First-principles data

When beryllium and zirconium co-doped GaN, hexagonal BN-like polymorph with planarity enforced, 16.7% and 16.7% of cation sites respectively (unstressed, disorder represented by a single Ga32Be8Zr8N48 quasirandom cell) is calculated with HSE06 on r2SCAN+rVV10 geometries (remark: not checked against measurements), the VBM position with the wurtzite VBM as zero, anion-aligned is 0.92 eV and the LUMO level relative to the wurtzite phase's LUMO, aligned at the anions is -0.11 eV.